Computed values

InGaZnO4 with an amorphous structure, In atom (with a share of the trapped electrons; neighbours O at 2.08, 2.21, 2.29 and 2.58 Å; nearest metal Ga at 2.59 Å; 3.55 Å from the defect) at interstitial H (charge -1; as a hydroxyl; nearest metals Zn at 2.4 Å, Zn at 2.5 Å, Ga at 2.5 Å, Ga at 2.5 Å and In at 2.8 Å); r2SCAN ΔSCF (remark: not checked against measurements; a learned potential made the glass; metals trap two of the electrons, and in HSE06 such forms are almost never as stable as charge +1; without the cell's charged background, about 0.2 eV higher per unit of positive charge); indium 3d core-level binding energy minus its mean value in the film without defects: -0.10 eV